Computed values

1. pristine (010) facet of Pnma NiSi (smallest lattice constant b), Ru atom (in O3Ru; bonded to 3 O, and to 3 Si and 2 Ni of the surface) of reacted RuO4 (split into O3Ru (on Ni and Si) and O (on Si)), coverage 0.89 per nm²: r2SCAN+rVV10 (remark: the thin slab distorts; the surface is metastable, as it has a lower form; other products may be lower) shortest Ru-O bond distance 1.94 Å, largest bond length d(Ru–O) 2.09 Å, minimum Ru–Si bond distance to the substrate 2.37 Å, Ru-Si bond length to surface (max) 2.73 Å, minimum Ru–Ni bond distance to the substrate 2.71 Å, Ru-Ni bond length to surface (max) 2.79 Å
2. OH-terminated m-ZrO$_{2}$($\bar{1}$11) (4.5 bridging OH nm⁻²), Ru atom (bonded to 4 O, and to 2 O of the surface) of intact adsorbed RuO4, coverage 0.75 per nm²: r2SCAN+rVV10 (remark: a bond of the surface opens) shortest Ru-O bond distance 1.69 Å, largest bond length d(Ru–O) 1.79 Å, minimum Ru–O bond distance to the substrate 2.12 Å, Ru-O bond length to surface (max) 2.24 Å, vertical offset Δz from the highest non-H atom of the pre-adsorption surface 1.2 Å